According to GGA-PBEsol, a (110)-oriented surface of cubic Hf2ReZn (space group Fm-3m, cubic) (6.9 Å film) has a DOS within ~0.2 eV of EF of 0.699 states/eV per atom.
According to r²SCAN, TaNi3 (space group Pmmn) has a DOS within ~0.2 eV of EF of 0.595 states/eV per atom.
At the LDA level, the (10-10) surface of NiAs-type CrSb (space group P63/mmc) (3.5 Å film) shows a DOS within ~0.2 eV of EF of 1.067 states/eV per atom and a maximum local spin moment of 3.492 μB.
According to MS2, a (0001) film of Re3Ni (about 9 Å thick, with Pt for the outermost Ni) has a DOS within ~0.2 eV of EF of 0.561 states/eV per atom.
According to GGA-PBEsol, a (100) film of WMoGe2Si2 (about 8 Å thick (on the ordered crystal's own axes), with Sn for the outermost Ge) has a DOS within ~0.2 eV of EF of 0.597 states/eV per atom.
According to GGA-PBE, a (110) film of VB (about 8 Å thick, with Ta for the outermost V) has a DOS within ~0.2 eV of EF of 0.607 states/eV per atom.
According to GGA-PBEsol, a (010)-oriented surface of orthorhombic ZrCoH3 (space group Cmcm, orthorhombic) (15.4 Å film) has a DOS within ~0.2 eV of EF of 0.452 states/eV per atom.
At the GGA-PBEsol level, the (10-10) surface of hcp Co (space group P63/mmc) (10.8 Å film) shows a DOS within ~0.2 eV of EF of 0.955 states/eV per atom, a spin polarization near the Fermi level of -68.60 % and a maximum local spin moment of 1.791 μB.
At the rev-vdW-DF2 level, a (10-10) film of ZrGe (about 10 Å thick, with Al for the outermost Ge) (remark: doubtful) shows a DOS within ~0.2 eV of EF of 0.767 states/eV per atom.
According to GGA-PBE, hexagonal LaPd2Zn (space group P6_3/mmc, hexagonal) has a DOS within ~0.2 eV of EF of 0.412 states/eV per atom.
At the GGA-PBE level, a (001)-oriented surface of monoclinic Ti2SiGe3 (space group P2/c, monoclinic) (8.7 Å film) shows a DOS within ~0.2 eV of EF of 0.746 states/eV per atom.
At the GGA-PBEsol level, α-Zr (space group P6_3/mmc, hexagonal) shows a DOS within ~0.2 eV of EF of 1.041 states/eV per atom and an average electron speed at the Fermi level of 2.839 10⁵ m/s.